Calculated properties

Q: What does r²SCAN+rVV10 give for a shorted capacitor of tetragonal (P4mm) PbTiO3 (001) between Ni-ended NiAl(001) electrodes (17 cation planes thick, ending in PbO, CsCl-type NiAl strained to fit the film, abrupt single-domain model, at the interface that the polarization points away from) (remark: not checked against measurements)?
A: The areal number density of film O to electrode Ni contacts is 6.6 per nm², the shortest contact distance between film O and electrode Ni atoms is 1.83 Å, the mean interfacial bond length between film O and electrode Ni is 1.83 Å, the areal number density of film Pb to electrode Ni contacts is 6.6 per nm², the shortest contact distance between film Pb and electrode Ni atoms is 2.53 Å and the mean interfacial bond length between film Pb and electrode Ni is 2.53 Å.